Computed values

clean Si(001)-2×1, reaction SiH2Cl2(g) → SiHCl2* + H* (dissociative adsorption) at neighbouring atoms of two dimers in one row (bare Si and bare Si), 2.36 nm² cell by transition-state theory on r²SCAN+rVV10 (remark: this method missed its lab check on barriers; the path was followed in a higher electronic state) → log10 k_ads→TS (k in s⁻¹) at 400 °C 9.3, log10 k_ads→TS (k in s⁻¹) at 600 °C 9.9
SiO2(101) (α-cristobalite, 4.9 single silanols/nm²), reaction O-Zr(NEtMe)3* → O-ZrH(NEtMe)2* + MeN=CHMe (β-hydride elimination; following O-H* + Zr(NEtMe)4 → O-Zr(NEtMe)3* + HNEtMe; the grafted Zr is bonded to one O and one OH of the surface), 1.63 nm² supercell by transition-state theory on HSE06-D3(BJ)//r²SCAN+rVV10 (remark: not checked against measurements; the products lie above the transition state) → log10 of the barrier-crossing rate constant (k in s⁻¹) at 100 °C -8.3, log10 of the barrier-crossing rate constant (k in s⁻¹) at 200 °C -3.9, log10 of the barrier-crossing rate constant (k in s⁻¹) at 300 °C -1.0, log10 of the barrier-crossing rate constant (k in s⁻¹) at 400 °C 1.0